Formula; Symmetry; Functional; Result; experimental value
Au5PdSn2; Pmm2; PBE; "density 14.44 g/cm³; mean distance to the nearest neighbour 2.920 Å; lattice constant a 4.763 Å; lattice constant b 6.076 Å; lattice constant c 5.278 Å; mean distance from the Au site to its 12 nearest neighbours 3.005 Å"; -
MgTe; F-43m; PBEsol; "density 3.776 g/cm³; mean distance to the nearest neighbour 2.789 Å; lattice constant a 6.441 Å; mean distance from the Mg site to its 4 nearest neighbours 2.789 Å"; "a = 6.42 Å (zincblende); MgTe (wurtzite, P63mc): density = 3.85 g/cm³"
Y3Ga2Al3N8; P3m1; PBE; "density 4.541 g/cm³; mean distance to the nearest neighbour 1.997 Å; lattice constant a 3.390 Å; lattice constant c 22.01 Å; mean distance from the Y site to its 4 nearest neighbours 2.199 Å"; -
AuInTe2; R-3m; PBEsol; "density 9.115 g/cm³; mean distance to the nearest neighbour 2.916 Å; lattice constant a 4.184 Å; lattice constant c 20.44 Å; mean distance from the Au site to its 6 nearest neighbours 2.874 Å"; -
wurtzite LiF; P63mc; PBEsol; "density 2.164 g/cm³; mean distance to the nearest neighbour 1.863 Å; lattice constant a 3.093 Å; lattice constant c 4.805 Å; mean distance from the F site to its 4 nearest neighbours 1.865 Å"; LiF (Fm-3m): density = 2.635 g/cm³ (298 K)
TiPtIr2Si4; Pm; PBEsol; "density 10.40 g/cm³; mean distance to the nearest neighbour 2.425 Å; lattice constant a 5.423 Å; lattice constant b 3.565 Å; lattice constant c 6.112 Å; β of the conventional cell 90.41 °"; -
CdHg3S4; P3m1; PBEsol; "density 6.893 g/cm³; mean distance to the nearest neighbour 2.541 Å; lattice constant a 4.157 Å; lattice constant c 27.12 Å; mean distance from the Hg site to its 4 nearest neighbours 2.550 Å"; -
Na2CuClBr2; P3m1; PBE; "density 3.604 g/cm³; mean distance to the nearest neighbour 2.780 Å; lattice constant a 4.060 Å; lattice constant c 9.837 Å; mean distance from the Na site to its 6 nearest neighbours 2.942 Å"; -
YLiS2O8; Amm2; LDA; "density 3.561 g/cm³; mean distance to the nearest neighbour 1.590 Å; lattice constant a 6.554 Å; lattice constant b 6.709 Å; lattice constant c 6.107 Å; mean distance from the Li site to its 2 nearest neighbours 2.195 Å"; -
LiHTa2O6; R3; PBE; "density 7.827 g/cm³; mean distance to the nearest neighbour 1.774 Å; lattice constant a 4.900 Å; lattice constant c 14.26 Å; mean distance from the Ta site to its first shell of neighbours 1.970 Å"; -
Bi2Sb2Se3STe2; R3m; PBE+D3(BJ); "density 6.942 g/cm³; mean distance to the nearest neighbour 2.853 Å; lattice constant a 8.286 Å; lattice constant c 28.62 Å"; -
Ta3NiSi4; Pm; PBEsol; "density 10.30 g/cm³; mean distance to the nearest neighbour 2.400 Å; lattice constant a 4.892 Å; lattice constant b 3.741 Å; lattice constant c 6.388 Å; β of the conventional cell 100.2 °"; -